Simulation summary

- a-InGaZnO4 cooled at a rate of 3 × 10¹² K/s, O atom (neighbours Ga at 1.90 Å (which has 4 O), Ga at 2.06 Å (5 O), In at 2.17 Å (5 O), In at 2.27 Å (5 O); 3.26 Å from the defect) at an O vacancy (charge +2; the missing O was bonded to 1 In, 1 Ga and 2 Zn; nearest metals Zn at 2.1 Å, Zn at 2.2 Å, Ga at 2.2 Å, In at 2.3 Å and Ga at 2.9 Å): LAK on r²SCAN geometries (remark: such values missed their lab check; a learned potential made the glass; the sign means little, as η is near 1) ¹⁷O quadrupole coupling C_Q (eQV_zz/h) 1.67 MHz, asymmetry ηQ of the quadrupole coupling tensor 0.72